Calculated properties

Lu4SnSiS2 [I-4m2, No. 119] was studied in DFT-r2SCAN, where its C33 equals 179.6 GPa, its C44 equals 36.77 GPa, its isotropic Poisson ratio (VRH) equals 0.219, its aggregate compressional wave velocity V_P equals 4.203 km s⁻¹, its transverse elastic wave velocity in the polycrystal equals 2.522 km s⁻¹ and its Debye temperature from elastic constants equals 292.8 K.
Within DFT-PBEsol, Hf3Zr3CoSb2 [P-62m, No. 189] is found to have a C33 of 202.8 GPa, a C44 of 93.50 GPa, an isotropic Poisson ratio (VRH) of 0.254, an aggregate compressional wave velocity V_P of 4.805 km s⁻¹, a transverse elastic wave velocity in the polycrystal of 2.758 km s⁻¹ and a Debye temperature from elastic constants of 334.5 K.
Within DFT-PBEsol, Tl2HCl [P4/mmm, No. 123] is found to have a C33 of 60.60 GPa, a C44 of 2.45 GPa and an isotropic Poisson ratio (VRH) of 0.354.
Within DFT-r2SCAN, AgPtAu6 [I4/mmm] is found to have a C33 of 178.8 GPa, a C44 of 39.68 GPa, an isotropic Poisson ratio (VRH) of 0.423, an aggregate compressional wave velocity V_P of 3.284 km s⁻¹, a transverse elastic wave velocity in the polycrystal of 1.200 km s⁻¹ and a Debye temperature from elastic constants of 157.1 K.
Within DFT-r2SCAN, Zr6WPd [I4/mmm] is found to have a C33 of 140.6 GPa, a C44 of 44.26 GPa, an isotropic Poisson ratio (VRH) of 0.336, an aggregate compressional wave velocity V_P of 4.499 km s⁻¹, a transverse elastic wave velocity in the polycrystal of 2.234 km s⁻¹ and a Debye temperature from elastic constants of 271.2 K.
Within SG4, CaPbTe2 [P4/mmm, No. 123] is found to have a C33 of 113.7 GPa, a C44 of 12.44 GPa, an isotropic Poisson ratio (VRH) of 0.268, an aggregate compressional wave velocity V_P of 3.419 km s⁻¹, a transverse elastic wave velocity in the polycrystal of 1.925 km s⁻¹ and a Debye temperature from elastic constants of 200.2 K.
HfNbInC [P-3m1, No. 164] was studied in DFT-HSE06, where its C33 equals 276.8 GPa, its C44 equals 104.5 GPa, its isotropic Poisson ratio (VRH) equals 0.214, its aggregate compressional wave velocity V_P equals 5.491 km s⁻¹, its transverse elastic wave velocity in the polycrystal equals 3.312 km s⁻¹ and its Debye temperature from elastic constants equals 427.4 K.
Within DFT-r2SCAN, Ti3MoC4 [R-3m] is found to have a C33 of 543.5 GPa, a C44 of 210.9 GPa, an isotropic Poisson ratio (VRH) of 0.207, an aggregate compressional wave velocity V_P of 9.789 km s⁻¹, a transverse elastic wave velocity in the polycrystal of 5.949 km s⁻¹ and a Debye temperature from elastic constants of 903.6 K.